Calculated properties

Sr3Sn2O7 (Ruddlesden-Popper), orthorhombic Cmc2_1, stress-free, axes of the undistorted Ruddlesden-Popper cell, a ≤ b
functional: DFT (LDA)
remark: not checked against measurements
avg. Sn polar shift ∥ a: 0.006 Å
avg. Sn polar shift ∥ b: 0.006 Å
mean Sn polar displacement ⟨u_c⟩: 0.000 Å
ionic polarization P_ion (nominal charges): 3.8 μC/cm2